First-principles data

With transition-state theory on r2SCAN+rVV10 (no better than guessing on published processes), we obtain for the initial uptake of MoCl5 after the inhibitor (dimethylamino)trimethylsilane (100 Pa; a full layer wherever it stays) on bare Mo(110) versus amorphous SiO2 with 4.1 F per nm² (precursor at 10 Pa) (remark: this method missed its lab check on sticking probabilities; first steps on ideal surfaces, not a film's selectivity; one patch of a glass that a learned potential made; the limits are for a further step that takes 1 s or no time; the slab has a lower form; this approach missed its lab check on selectivity; uptake on Mo(110) may be too high; uptake on fluorinated SiO2 is rough) a lower limit of log10 of the uptake rate on Mo(110) over that on fluorinated SiO2 (250 °C) of 10.7, a lower limit of log10 of the uptake rate on Mo(110) over that on fluorinated SiO2 (400 °C) of 9.4, a lower limit of log10 of the uptake rate on Mo(110) over that on fluorinated SiO2 (550 °C) of 8.6, a upper limit of log10 of the uptake rate on Mo(110) over that on fluorinated SiO2 (250 °C) of 13.8, a upper limit of log10 of the uptake rate on Mo(110) over that on fluorinated SiO2 (400 °C) of 14.8 and a upper limit of log10 of the uptake rate on Mo(110) over that on fluorinated SiO2 (550 °C) of 15.4.